Calculated properties

1. zinc-blende magnesium telluride: r²SCAN heat of formation -1.06 eV atom⁻¹; vs lab value: MgTe (wurtzite (B4), P63mc): formation enthalpy -208 kJ/mol (298 K)
2. Cd5(BO3)3Cl (space group Cm): r²SCAN heat of formation -1.87 eV atom⁻¹